* free-standing ZrO2 slab (parent phase: polar orthorhombic Pca21, orientation: (111), cation layers: 6), 1×2 slab, polar c axis, OH⁻ and H⁺ adsorbed on the positive and negative faces respectively, 2 of each per 92 Å² cell: r²SCAN+rVV10 (remark: not checked against measurements) bond length averaged over cation layer 1 counting inward from the face toward which the polarization points 2.152 Å, bond length averaged over cation layer 2 counting inward from the face toward which the polarization points 2.148 Å, bond length averaged over cation layer 3 counting inward from the face toward which the polarization points 2.149 Å, bond length averaged over cation layer 4 counting inward from the face toward which the polarization points 2.148 Å, bond length averaged over cation layer 5 counting inward from the face toward which the polarization points 2.147 Å, bond length averaged over cation layer 6 counting inward from the face toward which the polarization points 2.125 Å
* free-standing Hf0.5Zr0.5O2 slab (parent phase: polar orthorhombic Pca21, orientation: (010), cation layers: 4), adsorbate-free, polar along c, Hf and Zr ordered in alternate layers: r²SCAN+rVV10 (remark: not checked against measurements) avg. bond length (cation layer no. 1 from the surface, top/bottom avg.) 2.080 Å, avg. bond length (cation layer no. 2 from the surface, top/bottom avg.) 2.140 Å
* free-standing HfO2 slab (parent phase: polar orthorhombic Pca21, orientation: (111), cation layers: 5), polar axis ∥ c, H2O adsorbed on both sides (2 per side per 45 Å² cell), the positive side losing 1 H⁺ per cell to the negative side: r²SCAN+rVV10 (remark: not checked against measurements) bond length averaged over cation layer 1 counting inward from the face toward which the polarization points 2.151 Å, bond length averaged over cation layer 2 counting inward from the face toward which the polarization points 2.133 Å, bond length averaged over cation layer 3 counting inward from the face toward which the polarization points 2.131 Å, bond length averaged over cation layer 4 counting inward from the face toward which the polarization points 2.131 Å, bond length averaged over cation layer 5 counting inward from the face toward which the polarization points 2.127 Å